| formula | system | functional | remark | result |
|---|---|---|---|---|
| amorphous In-Ga oxide (In:Ga = 1:5) | hydroxyl's O at interstitial H (charge +1) | r2SCAN meta-GGA | such values missed their lab check; a learned potential made the glass; some sites include a lasting rearrangement of the glass | ¹⁷O C_Q magnitude (mean of the 9 sites with 1 In and 1 Ga neighbors) 5.75 MHz; ¹⁷O C_Q magnitude (mean of the 4 sites with 1 In and 2 Ga neighbors) 4.52 MHz |
| amorphous multicomponent oxide with In, Ga and Zn cations in a mole ratio of 4:2:3 | hydroxyl's O at interstitial H (charge -1; with two electrons trapped on metals) | HSE06 on r2SCAN geometries | such values missed their lab check; a learned potential made the glass; most sites may ionize in a larger cell; some sites include a lasting rearrangement of the glass; most sites are probably less stable than at charge +1 | mean magnitude of the ¹⁷O quadrupolar coupling constant C_Q over 24 sites 5.40 MHz; minimum magnitude of the ¹⁷O quadrupolar coupling constant C_Q over 24 sites 2.44 MHz; largest absolute ¹⁷O NQCC (C_Q) of 24 oxygen sites 7.27 MHz; standard deviation (1σ) of the magnitude of the ¹⁷O quadrupolar coupling constant C_Q over 24 sites 1.05 MHz |
| In-Ga-O in the amorphous phase (In:Ga at. ratio 1:1) | O atom (of those within 4 Å) whose 1s level changes most at interstitial H (charge -1) | r2SCAN meta-GGA | such values missed their lab check; a learned potential made the glass; some sites include a lasting rearrangement of the glass; most sites probably have a lower form | ¹⁷O C_Q magnitude (mean of the 4 sites with 2 In and 2 Ga neighbors) 2.97 MHz; ¹⁷O C_Q magnitude (mean of the 5 sites with 3 In and 1 Ga neighbors) 2.86 MHz; ¹⁷O C_Q magnitude (mean of the 11 sites with 1 In and 2 Ga neighbors) 5.01 MHz |
| amorphous multicomponent oxide with In, Ga and Zn cations in a mole ratio of 1:3:6 | O atom (of those within 4 Å) whose 1s level changes most at an O vacancy holding one H (charge +1) | HSE06 on r2SCAN geometries | such values missed their lab check; a learned potential made the glass; some sites include a lasting rearrangement of the glass | mean magnitude of the ¹⁷O quadrupolar coupling constant C_Q over 24 sites 3.97 MHz; minimum magnitude of the ¹⁷O quadrupolar coupling constant C_Q over 24 sites 1.90 MHz; largest absolute ¹⁷O NQCC (C_Q) of 24 oxygen sites 6.11 MHz; standard deviation (1σ) of the magnitude of the ¹⁷O quadrupolar coupling constant C_Q over 24 sites 1.36 MHz; ¹⁷O C_Q magnitude (mean of the 4 sites with 2 Ga and 1 Zn neighbors) 5.17 MHz; ¹⁷O C_Q magnitude (mean of the 5 sites with 1 Ga and 2 Zn neighbors) 5.05 MHz |